Computed values

| formula | symmetry | theory | result |
|---|---|---|---|
| Hf5Al2C3 | R-3m | DFT-r2SCAN | principal component of the electric field gradient at the aluminum site -5.14 ×10²¹ V/m²; EFG asymmetry parameter η at the Al site 0.00; magnitude of e²qQ/h at the Al site 18.2 MHz; highest ν_NQR(Al) 5.46 MHz |
| IrMnSrAs₂ | I4̄m2, No. 119 | DFT-r2SCAN | principal component of the electric field gradient at the strontium site -1.68 ×10²¹ V/m²; EFG asymmetry parameter η at the Sr site 0.27; magnitude of e²qQ/h at the Sr site 12.4 MHz; highest ν_NQR(Sr) 2.05 MHz; principal component of the electric field gradient at the manganese site 1.96 ×10²¹ V/m²; EFG asymmetry parameter η at the Mn site 0.39 |
| HfCdCs₂S₄ | Fddd, No. 70 | r2SCAN+rVV10 | principal component of the electric field gradient at the cesium site 4.65 ×10²¹ V/m²; EFG asymmetry parameter η at the Cs site 0.25; magnitude of e²qQ/h at the Cs site 0.386 MHz; highest ν_NQR(Cs) 0.082 MHz; principal component of the electric field gradient at the cadmium site -7.37 ×10²¹ V/m²; EFG asymmetry parameter η at the Cd site 0.10 |
| YbBa₂SeO₆ | Fm3̄m, No. 225 | DFT-r2SCAN | principal component of the electric field gradient at the oxygen site 14.8 ×10²¹ V/m²; EFG asymmetry parameter η at the O site 0.02; magnitude of e²qQ/h at the O site 9.15 MHz; highest ν_NQR(O) 2.74 MHz |
| RuCa₇N₆ | Pbcn, No. 60 | DFT-r2SCAN | principal component of the electric field gradient at the ruthenium site -4.25 ×10²¹ V/m²; EFG asymmetry parameter η at the Ru site 0.74; magnitude of e²qQ/h at the Ru site 47.2 MHz; highest ν_NQR(Ru) 13.0 MHz |
| BaAsF5 | P-1 | DFT-r2SCAN | principal component of the electric field gradient at the barium site -6.08 ×10²¹ V/m²; EFG asymmetry parameter η at the Ba site 0.68; magnitude of e²qQ/h at the Ba site 34.7 MHz; highest ν_NQR(Ba) 18.7 MHz; principal component of the electric field gradient at the arsenic site -23.3 ×10²¹ V/m²; EFG asymmetry parameter η at the As site 0.15 |
| RbCa2ReN4 | Pmn21 | DFT-r2SCAN | principal component of the electric field gradient at the rubidium site 3.98 ×10²¹ V/m²; EFG asymmetry parameter η at the Rb site 0.07; magnitude of e²qQ/h at the Rb site 12.8 MHz; highest ν_NQR(Rb) 6.42 MHz; principal component of the electric field gradient at the calcium site -3.03 ×10²¹ V/m²; EFG asymmetry parameter η at the Ca site 0.94 |
| AgPtSr₄ | P4/mmm, No. 123 | DFT-r2SCAN | principal component of the electric field gradient at the strontium site -1.03 ×10²¹ V/m²; EFG asymmetry parameter η at the Sr site 0.84; magnitude of e²qQ/h at the Sr site 7.60 MHz; highest ν_NQR(Sr) 1.19 MHz; principal component of the electric field gradient at the silver site -1.13 ×10²¹ V/m²; EFG asymmetry parameter η at the Ag site 0.00 |
| SrBaSb₂ | P6̄2m, No. 189 | r2SCAN+rVV10 | principal component of the electric field gradient at the barium site -3.13 ×10²¹ V/m²; EFG asymmetry parameter η at the Ba site 0.24; magnitude of e²qQ/h at the Ba site 17.9 MHz; highest ν_NQR(Ba) 9.02 MHz; principal component of the electric field gradient at the strontium site -1.59 ×10²¹ V/m²; EFG asymmetry parameter η at the Sr site 0.12 |
| AgBaSe₂ | P4/mmm, No. 123 | r2SCAN+rVV10 | principal component of the electric field gradient at the silver site 6.84 ×10²¹ V/m²; EFG asymmetry parameter η at the Ag site 0.00; principal component of the electric field gradient at the barium site -3.29 ×10²¹ V/m²; EFG asymmetry parameter η at the Ba site 0.00; magnitude of e²qQ/h at the Ba site 18.8 MHz; highest ν_NQR(Ba) 9.39 MHz |
| RbO3 | P21/c | DFT-r2SCAN | principal component of the electric field gradient at the rubidium site -2.29 ×10²¹ V/m²; EFG asymmetry parameter η at the Rb site 0.36; magnitude of e²qQ/h at the Rb site 7.39 MHz; highest ν_NQR(Rb) 3.77 MHz |
| Y₂SiI₂ | P3̄m1, No. 164 | r2SCAN+rVV10 | principal component of the electric field gradient at the yttrium site 0.166 ×10²¹ V/m²; EFG asymmetry parameter η at the Y site 0.00; principal component of the electric field gradient at the silicon site -0.012 ×10²¹ V/m²; EFG asymmetry parameter η at the Si site 0.00; principal component of the electric field gradient at the iodine site 1.66 ×10²¹ V/m²; EFG asymmetry parameter η at the I site 0.00 |